First-principles data

KNiO2 (C2/m); PBEsol+DMFT at 600 K, paramagnetic; maximum root-mean-square z component of the instantaneous local moment in DMFT 1.35 Bohr magnetons; maximum persistent local magnetic moment along one axis in the paramagnetic state (DMFT) 1.1 Bohr magnetons; DMFT band gap in the paramagnetic phase 1.5 eV
RbSb(BO3)2 (R-3m); r²SCAN; D_calc 4.09 g/cm³; formation energy ΔEcp relative to the most competing phases 46 meV/atom; cohesion energy 5.43 eV atom⁻¹
Rb3SbO2Cl4 (P4/mbm); HSE; calculated lowest direct bandgap 3.08 eV
Cs2LiNbS4 (P-1); GGA-PBE; D_calc 3.15 g/cm³; formation energy ΔEcp relative to the most competing phases -124 meV/atom; cohesion energy 4.07 eV atom⁻¹
Ba4S3Cl2 (C2/m); r²SCAN; formation enthalpy -2.53 eV atom⁻¹
Ti3MoB6 (Amm2); r²SCAN; mean atomic volume 9.2 Å³ per atom
V3O5(OH) (Cm), double counting: fixed, kelvin: 600; PBEsol+DMFT at 600 K with a fixed double counting, paramagnetic; Eg (DMFT, paramagnetic) 0.0 eV; m*/m_band (DMFT) 2.4; linear specific-heat coefficient γ (DMFT, per f.u.) 71.3 mJ/(mol K²); maximum persistent local magnetic moment along one axis in the paramagnetic state (DMFT) 1.1 Bohr magnetons; maximum root-mean-square z component of the instantaneous local moment in DMFT 1.77 Bohr magnetons
RbCdAuS2 (Pcca); r2SCAN+rVV10; formation enthalpy -0.83 eV atom⁻¹